Computed values

CuVO3 (space group Pnma) / r2SCAN+rVV10 / formation energy per atom: -1.95 eV per atom